Simulation summary

formula & symmetry & case & functional & remark & result \\
\hline
monoclinic Cd₂Ge₃O₈ & C2/m, #12 & - & OFR2 & doubtful & directional harmonic mean hole mass ⟨1/mh*⟩⁻¹ 1.885 m_0 \\
tetragonal Li₂CuCl₃ & I4/mmm, #139 & - & PBEsol & - & directional harmonic mean hole mass ⟨1/mh*⟩⁻¹ 0.843 m_0; VRH shear modulus G 19.52 GPa; VRH-averaged elastic modulus E 51.28 GPa; C11 71.65 GPa; C12 29.91 GPa \\
ilmenite-type ZnTiO3 & R-3 & - & mBJ & - & directional harmonic mean hole mass ⟨1/mh*⟩⁻¹ 1.769 m_0 \\
triclinic C₁₄H₁₂Cl₆Si₂ & P1̄, #2 & - & HSE06+D3 & doubtful & directional harmonic mean hole mass ⟨1/mh*⟩⁻¹ 4.690 m_0 \\
tetragonal CaTaNO₂ & P4mm, #99 & - & HSE06 & doubtful & directional harmonic mean hole mass ⟨1/mh*⟩⁻¹ 0.712 m_0 \\
monoclinic Al₄InGaP₄As₂ & Cm, #8 & +3% strain applied along the [001] axis & PBEsol & - & directional harmonic mean hole mass ⟨1/mh*⟩⁻¹ 0.235 m_0; ΔE vs. the undeformed cell 6.679 meV per atom; uniaxial stress (+ tensile, − compressive) 3.306 GPa \\
triclinic C₃₄H₄₄ & P1̄, #2 & external pressure of 3 GPa & r2SCAN+rVV10 & doubtful & directional harmonic mean hole mass ⟨1/mh*⟩⁻¹ 3.763 m_0 \\
orthorhombic SnClF₃ & Cmcm, #63 & external pressure of 3 GPa & rVV10 & - & directional harmonic mean hole mass ⟨1/mh*⟩⁻¹ 3.257 m_0 \\
Ge2TeS3 & C2 & -1% uniaxial strain along [010] & TASK & - & directional harmonic mean hole mass ⟨1/mh*⟩⁻¹ 1.412 m_0 \\
orthorhombic ordered Cd₀.₆Mg₀.₄S₀.₈Se₀.₂ & Imm2, #44 & - & SOGGA & - & directional harmonic mean hole mass ⟨1/mh*⟩⁻¹ 0.464 m_0 \\
monoclinic CaO₂ & C2/c, #15 & - & PBEsol & doubtful & directional harmonic mean hole mass ⟨1/mh*⟩⁻¹ 2.343 m_0 \\
orthorhombic PbHg₃SeTe₃ & Pmm2, #25 & - & PBEsol+D3(BJ) & - & directional harmonic mean hole mass ⟨1/mh*⟩⁻¹ 2.164 m_0 \\
MgHgTe2 & Aem2 & - & PBEsol & - & directional harmonic mean hole mass ⟨1/mh*⟩⁻¹ 0.194 m_0; configurational energy (I4̄2d ordering taken as zero) -1.308 meV per atom \\
orthorhombic Sc₃SbIn₂F₁₄ & Imm2, #44 & - & r²SCAN & - & directional harmonic mean hole mass ⟨1/mh*⟩⁻¹ 1.480 m_0; median optical transition energy 8.111 eV \\
tetragonal Sn₂ZrPbO₆ & P4mm, #99 & external pressure of 5 GPa & LDA & - & directional harmonic mean hole mass ⟨1/mh*⟩⁻¹ 0.731 m_0 \\
Na2ZnBr4 & Cmmm & - & GLLB-SC & doubtful & directional harmonic mean hole mass ⟨1/mh*⟩⁻¹ 1.398 m_0 \\
rhombohedral Cd₃S₂Se & R3m, #160 & - & r²SCAN & - & directional harmonic mean hole mass ⟨1/mh*⟩⁻¹ 0.353 m_0 \\
rhombohedral InSc₂Al₄N₇ & R3m, #160 & +2% (0001) biaxial strain & r²SCAN & - & directional harmonic mean hole mass ⟨1/mh*⟩⁻¹ 0.763 m_0; ΔE vs. the undeformed cell 10.55 meV per atom; average in-plane stress (σxx + σyy)/2 (tensile > 0) 6.886 GPa \\
trigonal Zr₃Si₅C₈ & P3m1, #156 & - & AK13 & - & directional harmonic mean hole mass ⟨1/mh*⟩⁻¹ 0.295 m_0 \\
ε-Bi₂O₃ & - & - & r²SCAN & - & directional harmonic mean hole mass ⟨1/mh*⟩⁻¹ 0.859 m_0 \\
monoclinic CH₇P₇O₄ & Pc, #7 & - & rVV10 & doubtful & directional harmonic mean hole mass ⟨1/mh*⟩⁻¹ 1.188 m_0 \\
triclinic C₆H₁₂N₂S₄ & P1̄, #2 & external pressure of 2 GPa & rVV10 & doubtful: the gap is so narrow that the bands may be inverted & directional harmonic mean hole mass ⟨1/mh*⟩⁻¹ 1.646 m_0 \\
RbKC2O2 & Cmcm & +3% uniaxial strain along [010] & LDA & doubtful & directional harmonic mean hole mass ⟨1/mh*⟩⁻¹ 2.696 m_0 \\
monoclinic Rb₂LaBiSe₄ & P2/m, #10 & external pressure of 1 GPa & r²SCAN & - & directional harmonic mean hole mass ⟨1/mh*⟩⁻¹ 0.659 m_0; VRH shear modulus G 21.35 GPa; VRH-averaged elastic modulus E 54.31 GPa; Hill-averaged Poisson ratio 0.272; vL (polycrystal) 3.572 km s⁻¹ \\
monoclinic HfRe₂S₃Se₂Te & Cm, #8 & -2.4% (001) biaxial strain & r2SCAN+rVV10 & - & directional harmonic mean hole mass ⟨1/mh*⟩⁻¹ 1.529 m_0; ΔE vs. the undeformed cell 15.90 meV per atom; average in-plane stress (σxx + σyy)/2 (tensile > 0) -5.221 GPa \\
monoclinic PbCd₂SeTe₂ & Cm, #8 & - & OFR2 & - & directional harmonic mean hole mass ⟨1/mh*⟩⁻¹ 0.693 m_0 \\
monoclinic CF₄ & C2/c, #15 & - & rVV10 & doubtful & directional harmonic mean hole mass ⟨1/mh*⟩⁻¹ 7.859 m_0 \\
rhombohedral Ba₄N₂HCl & R3̄m, #166 & - & r²SCAN & - & directional harmonic mean hole mass ⟨1/mh*⟩⁻¹ 1.580 m_0 \\
orthorhombic ordered AlP₀.₆₂₅As₀.₃₇₅ & Amm2, #38 & - & r²SCAN & - & directional harmonic mean hole mass ⟨1/mh*⟩⁻¹ 0.331 m_0; VRH shear modulus G 49.07 GPa; VRH-averaged elastic modulus E 123.4 GPa; Hill-averaged Poisson ratio 0.258; empirical Vickers hardness estimate 7.410 GPa \\
LiIn3P2Te2 & P-4m2 & - & r²SCAN & - & directional harmonic mean hole mass ⟨1/mh*⟩⁻¹ 0.306 m_0 \\
triclinic Sr₂BiSbO₂S₃ & P1̄, #2 & P1̄-ordered, unlike-pair fraction 80% & PBEsol & doubtful: it relaxed to a cell whose proportions differ from the given one's by over 8% & directional harmonic mean hole mass ⟨1/mh*⟩⁻¹ 0.483 m_0; configurational energy (Cm ordering taken as zero) 0.415 meV per atom \\
monoclinic C₁₀H₈BrN₃O₂ & P2₁/m, #11 & +2% biaxial strain in (001), no Poisson relaxation & vdW-DF-cx & doubtful: the k-points may have missed a band edge, or a crossing of bands & directional harmonic mean hole mass ⟨1/mh*⟩⁻¹ 6.401 m_0 \\